Computed values

bare (111)-oriented copper surface, F atom (bonded to Nb; F-Nb 1.89 Å; one of 4 alike) of intact adsorbed NbF5, 1.14 nm⁻² coverage | r2SCAN ΔSCF on r2SCAN+rVV10 geometries (remark: its lab check passed, but had no case like this) | core-level F 1s binding energy (from the Fermi level, calibrated to one measured line): 684.61 eV
(001) facet of monoclinic-phase HfO$_{2}$, fluorinated to 7.6 bridging F per nm², F atom (bonded to Mo; F-Mo 1.80 Å; one of 2 alike) of intact adsorbed MoF6, 0.95 nm⁻² coverage | r2SCAN ΔSCF on r2SCAN+rVV10 geometries (remark: its lab check passed, but had no case like this; one of several forms of this termination; the surface is metastable, as it has a lower form; partly dissociated, with a bond stretched by over 18%; at best metastable, as a reacted form is lower; less sure, as electrons probably drifted into a level that the hole pulls down) | core-level F 1s binding energy (from the vacuum level of the adsorbate-free surface, calibrated to one measured line): 691.92 eV
clean InP(110) slab, F atom (in F5W; bonded to W; F-W 1.90 Å; one of 4 alike) of the adsorbed product of the step WF6 → WF5* + F*, 0.68 nm⁻² coverage | HSE06 ΔSCF on r2SCAN+rVV10 geometries (remark: its lab check passed, but had no case like this; the product may have lower forms; less sure, as electrons probably drifted into a level that the hole pulls down) | core-level F 1s binding energy (from the vacuum level of the adsorbate-free surface, calibrated to one measured line): 690.26 eV
hydroxylated wurtzite ZnO(0001), with 5.6 bridging OH per nm², F atom (bonded to Zn of the surface; accepting 2 H bonds from O) of reacted NF3 (split into NO (with O from the slab, on O) and 3 × F (on Zn)), coverage 0.92 per nm² | r2SCAN ΔSCF on r2SCAN+rVV10 geometries (remark: its lab check passed, but had no case like this; the slab has an unscreened polarization field; the slab's own field lowers the top's lines by roughly 0.2 eV against the substrate's; other products may be lower) | core-level F 1s binding energy (from the vacuum level of the adsorbate-free surface, calibrated to one measured line): 687.65 eV
hydrogen-passivated Si$_{0.5}$Ge$_{0.5}$(100)-2×1 surface (one H on each dimer atom), F atom (in F3S; bonded to S; F-S 1.75 Å; one of 2 alike) of reacted SF4 (split into F3S (on Ge) and F (on Si)), 0.82 nm⁻² coverage | r2SCAN ΔSCF on r2SCAN+rVV10 geometries (remark: its lab check passed, but had no case like this; one random arrangement of the alloy; other products may be lower) | core-level F 1s binding energy (from the vacuum level of the adsorbate-free surface, calibrated to one measured line): 688.79 eV
bare hexagonal La$_{2}$O$_{3}$(0001) surface, F atom (in C4F3; bonded to C; F-C 1.33 Å) of reacted hexafluorobutadiene (split into 3 × F (on La) and C4F3 (on La and O)), 0.83 nm⁻² coverage | HSE06 ΔSCF on r2SCAN+rVV10 geometries (remark: its lab check passed, but had no case like this; other products may be lower; a little less sure, as it converged slowly) | core-level F 1s binding energy (from the vacuum level of the adsorbate-free surface, calibrated to one measured line): 692.82 eV
bare a-Al$_{2}$O$_{3}$, F atom (bonded to Al of the surface) of reacted CF2 (split into CF (on Al and O) and F (on Al)), 0.90 nm⁻² coverage | HSE06 ΔSCF on r2SCAN+rVV10 geometries (remark: its lab check passed, but had no case like this; one small patch, and a learned potential made the glass; other products may be lower) | core-level F 1s binding energy (from the vacuum level of the adsorbate-free surface, calibrated to one measured line): 690.17 eV
bare anatase TiO2(101), F atom (bonded to N; one of 3 alike) of intact adsorbed NF3, coverage 0.86 per nm² | PBEsol ΔSCF on r2SCAN+rVV10 geometries (remark: its lab check passed, but had no case like this; at best metastable, as a reacted form is lower; less sure, as electrons probably drifted into a level that the hole pulls down) | core-level F 1s binding energy (from the vacuum level of the adsorbate-free surface, calibrated to one measured line): 693.84 eV
bare C54-TiSi2(001), F atom (bonded to Ti of the surface; one of 3 alike) of reacted SF4 (split into S (on Si and Ti), 3 × F (on Ti) and F (on Si and Ti)), coverage 0.64 per nm² | RPBE ΔSCF on r2SCAN+rVV10 geometries (remark: its lab check passed, but had no case like this; the thin slab distorts; the surface is metastable, as it has a lower form; other products may be lower) | core-level F 1s binding energy (from the Fermi level, calibrated to one measured line): 683.67 eV
Si(100)-(2×1), with one F on each dimer atom, F atom (bonded to Si of the surface; one of 3 alike) of reacted NF3 (split into N (on Si) and 3 × F (on Si)), coverage 0.85 per nm² | PBEsol ΔSCF on r2SCAN+rVV10 geometries (remark: other products may be lower) | core-level F 1s binding energy (from the vacuum level of the adsorbate-free surface, calibrated to one measured line): 692.97 eV
distorted form of the adsorbate-free c-TaN(100) surface, F atom (bonded to C; one of 3 alike) of intact adsorbed CF3COOH, 0.65 nm⁻² coverage | RPBE ΔSCF on r2SCAN+rVV10 geometries (remark: its lab check passed, but had no case like this; the thin slab distorts; the surface is metastable, as it has a lower form; the slab is probably too thin, so it may be 0.4 eV off) | core-level F 1s binding energy (from the Fermi level, calibrated to one measured line): 688.00 eV
H-covered Ru(0001) (θ = 1 ML, fcc sites), F atom (bonded to C; one of 2 alike) of intact adsorbed CF2, 0.99 nm⁻² coverage | PBEsol ΔSCF on r2SCAN+rVV10 geometries (remark: its lab check passed, but had no case like this; at best metastable, as a reacted form is lower; a bond of the surface opens) | core-level F 1s binding energy (from the Fermi level, calibrated to one measured line): 685.84 eV